glassy Si0.61Mg0.39O1.61 by a learned potential -> density (d) 2.510 g/cm3, number of atoms per unit volume 75.345 atoms/nm³, average cation coordination number 4.274
glassy Al0.51La0.33Ta0.16O1.66 by r2SCAN+rVV10 (remark: a learned potential made the glass) -> mass per unit volume 5.361 g/cm3, modulus of elasticity 99.347 GPa, average cation coordination number 5.535, average distance between bonded atoms 2.139 Å, formation energy per atom -3.403 eV per atom
glassy silicon magnesium oxynitride (Mg/(Si+Mg) = 0.13, N/(N+O) = 0.43) by r2SCAN+rVV10 (remark: a learned potential made the glass) -> volumetric mass density 2.72 g/cm3
glassy Zn0.33Ga0.31Sn0.24In0.12O1.45 by r2SCAN+rVV10 (remark: a learned potential made the glass) -> mass per unit volume 5.940 g/cm3, modulus of elasticity 111.136 GPa, average cation coordination number 4.916, average distance between bonded atoms 2.008 Å, formation energy per atom -1.780 eV per atom
melt-quenched amorphous Mo0.73Nb0.18Co0.09 by r²SCAN (remark: a learned potential made the glass) -> mass per unit volume 9.554 g/cm3, average atomic coordination 12.927, average distance between bonded atoms 2.878 Å, formation energy per atom 0.272 eV per atom
glassy silicon calcium oxynitride (Ca/(Si+Ca) = 0.44, N/(N+O) = 0.37) by r2SCAN+rVV10 (remark: a learned potential made the glass) -> mass per unit volume 2.914 g/cm3, modulus of elasticity 96.944 GPa, average cation coordination number 4.964, average distance between bonded atoms 2.097 Å, formation energy per atom -2.462 eV per atom
glassy Hf0.83Pb0.12Si0.05O1.88 by r2SCAN+rVV10 (remark: a learned potential made the glass) -> volumetric mass density 8.89 g/cm3
glassy Se0.61Sb0.25Ag0.07Ge0.07 by r2SCAN+rVV10 (remark: a learned potential made the glass) -> volumetric mass density 5.20 g/cm3
amorphous Al43Y38Hf19 oxide by r2SCAN+rVV10 (remark: a learned potential made the glass) -> mass per unit volume 5.320 g/cm3, modulus of elasticity 125.582 GPa, average cation coordination number 5.547, average distance between bonded atoms 2.084 Å, formation energy per atom -3.582 eV per atom
melt-quenched amorphous Fe0.73Si0.14Zr0.13 by r²SCAN (remark: a learned potential made the glass) -> volumetric mass density 7.07 g/cm3
glassy Ge0.39Te0.31Se0.2Si0.1 by r2SCAN+rVV10 (remark: a learned potential made the glass) -> mass per unit volume 4.854 g/cm3, modulus of elasticity 26.947 GPa, average atomic coordination 2.973, average distance between bonded atoms 2.563 Å, formation energy per atom -0.030 eV per atom
glassy Al0.75La0.18Hf0.07O1.54 by r2SCAN+rVV10 (remark: a learned potential made the glass) -> mass per unit volume 4.467 g/cm3, modulus of elasticity 128.477 GPa, average cation coordination number 5.198, average distance between bonded atoms 2.023 Å, formation energy per atom -3.380 eV per atom
amorphous Mo72Ni16Nb12 by r²SCAN (remark: a learned potential made the glass; some cells are partly ordered) -> volumetric mass density 9.64 g/cm3
glassy Sn0.75Al0.17In0.08O1.88 by r2SCAN+rVV10 (remark: a learned potential made the glass) -> volumetric mass density 6.14 g/cm3
melt-quenched amorphous Hf-Fe (25 at.% Fe, balance Hf) by r²SCAN (remark: a learned potential made the glass) -> volumetric mass density 12.7 g/cm3
melt-quenched amorphous Fe0.78B0.14Hf0.08 by r²SCAN (remark: a learned potential made the glass) -> mass per unit volume 8.402 g/cm3, average atomic coordination 12.205, average distance between bonded atoms 2.549 Å, formation energy per atom 0.026 eV per atom